Calculated properties

Compound & Case & Method & Remark & Result \\
\hline
ZnEt2 adsorbed on zinc-blende ZnS(110), with one H2S for each top Zn, a third of them split into SH and H & coverage 0.82 per nm², intact & r²SCAN+rVV10 & - & deformation energy of the surface 0.02 eV; deformation energy of the adsorbate 0.05 eV; interaction energy of the deformed adsorbate and surface -0.81 eV; nonlocal dispersion term of the adsorption energy -0.37 eV \\
WCl$_6$ adsorbed on Si(100)-(2×1) with one OH and one H per dimer, all OH on the same side of the row & coverage 0.85 per nm², intact & r²SCAN+rVV10 & the gap nearly closes, so it's sensitive to the cell and method; the surface is metastable, as it has a lower form; at best metastable, as a reacted form is lower in r2SCAN+rVV10 & deformation energy of the surface 0.25 eV; deformation energy of the adsorbate 0.14 eV; interaction energy of the deformed adsorbate and surface -1.17 eV; nonlocal dispersion term of the adsorption energy -0.46 eV \\
SiMe4 adsorbed on GaN(0001), with OH on three in four of the top Ga atoms and H2O on the rest & coverage 0.95 per nm², intact & r²SCAN+rVV10 & the slab has an unscreened polarization field; the surface is metastable, as it has a lower form & deformation energy of the surface 0.02 eV; deformation energy of the adsorbate 0.01 eV; interaction energy of the deformed adsorbate and surface -0.41 eV; nonlocal dispersion term of the adsorption energy -0.27 eV \\
F$_2$ adsorbed on α-cristobalite SiO$_2$(101) with 4.9 F per nm² & coverage 0.61 per nm², intact & r²SCAN+rVV10 & - & deformation energy of the surface 0.00 eV; deformation energy of the adsorbate 0.00 eV; interaction energy of the deformed adsorbate and surface -0.19 eV; nonlocal dispersion term of the adsorption energy -0.09 eV; zero-point energy change on adsorption 0.02 eV; highest harmonic wavenumber of the adsorbate 1028 cm-1 \\
CoCp2 adsorbed on fluorinated rutile TiO2(110), with 5.2 terminal F and 5.2 bridging F per nm² & coverage 0.87 per nm², intact & r²SCAN+rVV10 & a self-trapped state could be lower; the gap nearly closes, so it's sensitive to the cell and method; the surface is metastable, as it has a lower form & deformation energy of the surface 0.58 eV; deformation energy of the adsorbate 0.29 eV; interaction energy of the deformed adsorbate and surface -3.63 eV; nonlocal dispersion term of the adsorption energy -0.49 eV \\
CoCp(CO)2 adsorbed on a free monolayer of WSe2 & coverage 0.66 per nm², intact & r²SCAN+rVV10 & - & deformation energy of the surface 0.00 eV; deformation energy of the adsorbate 0.00 eV; interaction energy of the deformed adsorbate and surface -0.52 eV; nonlocal dispersion term of the adsorption energy -0.39 eV \\
AlEt3 adsorbed on fluorinated bixbyite In2O3(111), with 3.4 bridging F per nm² & coverage 0.56 per nm², intact & r²SCAN+rVV10 & at best metastable, as a reacted form is lower in r2SCAN+rVV10 & deformation energy of the surface 0.60 eV; deformation energy of the adsorbate 1.54 eV; interaction energy of the deformed adsorbate and surface -4.43 eV; nonlocal dispersion term of the adsorption energy -0.63 eV \\
CpCo(CO)2/Cu(100) (bare surface) & coverage 0.99 per nm², intact & r²SCAN+rVV10 & partly dissociated, with a bond stretched by over 18% & deformation energy of the surface 0.21 eV; deformation energy of the adsorbate 4.98 eV; interaction energy of the deformed adsorbate and surface -7.23 eV; nonlocal dispersion term of the adsorption energy -0.84 eV \\
hexafluoroacetylacetone (enol) adsorbed on fluorinated monoclinic ZrO2(-111), with 18.0 F per nm² & coverage 0.75 per nm², intact & r²SCAN+rVV10 & the surface is metastable, as it has a lower form; a bond of the surface opens & deformation energy of the surface 1.24 eV; deformation energy of the adsorbate 0.86 eV; interaction energy of the deformed adsorbate and surface -3.19 eV; nonlocal dispersion term of the adsorption energy -0.29 eV \\
NH$_2$ adsorption on the pristine WC(0001) slab with W termination & coverage 1.14 per nm², intact & r²SCAN+rVV10 & at best metastable, as a reacted form is lower in r2SCAN+rVV10 & deformation energy of the surface 0.07 eV; deformation energy of the adsorbate 0.01 eV; interaction energy of the deformed adsorbate and surface -4.08 eV; nonlocal dispersion term of the adsorption energy -0.20 eV; zero-point energy change on adsorption 0.14 eV; highest harmonic wavenumber of the adsorbate 3276 cm-1 \\
H$_2$ adsorbed on the clean Al(111) surface & coverage 0.91 per nm², intact & r²SCAN+rVV10 & - & deformation energy of the surface 0.00 eV; deformation energy of the adsorbate 0.00 eV; interaction energy of the deformed adsorbate and surface -0.03 eV; nonlocal dispersion term of the adsorption energy -0.02 eV; zero-point energy change on adsorption 0.02 eV; highest harmonic wavenumber of the adsorbate 4386 cm-1 \\
dimethylaminosilane on a bare RuO$_2$(110) slab & coverage 0.85 per nm², intact & r²SCAN+rVV10 & the slab's magnetism is unchecked; the slab's magnetism is probably much exaggerated; at best metastable, as a reacted form is lower in r2SCAN+rVV10 & deformation energy of the surface 0.28 eV; deformation energy of the adsorbate 0.37 eV; interaction energy of the deformed adsorbate and surface -2.52 eV; nonlocal dispersion term of the adsorption energy -0.57 eV \\